compound & space group & case & method & remark & result \\
\hline
As1 Be2 P3 Sn2 (10$\bar{1}$) surface & #5 & - & r2SCAN & - & E$_{surf}$ 0.98 J/m2 \\
Al8 Ca3 O16 Rh1 & #8 & - & PBE0 & the magnetic order is undecided & largest site-resolved magnetic moment 2.23 μB; volume magnetization μ$_{0M}$ 0.12 T; energy advantage of parallel spin alignment over the best alternative arrangement 0.0 meV per magnetic atom \\
Zn3SeS2 & P3m1 & (11-20) surface & r2SCAN+rVV10 & - & ionization energy 6.15 eV \\
Al1 Cu2 La2 (013) surface & #71 & - & r2SCAN+rVV10 & - & work function φ 3.28 eV \\